NbCu (P4/nmm)
functional: SevenNet-l3i5 (machine-learned potential)
remark: doubtful: the cell is unstable against strain in DFT
Hill-averaged shear modulus G_H: 39.19 GPa
modulus of elasticity (Hill average): 108.4 GPa
elastic tensor component C11: 182.2 GPa
elastic tensor component C12: 158.7 GPa
elastic tensor component C13: 127.6 GPa
elastic tensor component C33: 202.4 GPa

Ba2AlPbS6 (P4/mmm)
functional: SCAN+rVV10
remark: doubtful: it includes the strain energy of another functional's geometry
heat of formation: -1.2 eV per atom

Zr3TiSb2As2 (P-6m2)
functional: PBEsol
heat of formation: -1.0 eV per atom

gamma-U
functional: HSE06
computed VBM–CBM gap: 0.0 eV
measured: band gap = 0 eV (γ (bcc), a metal, no gap)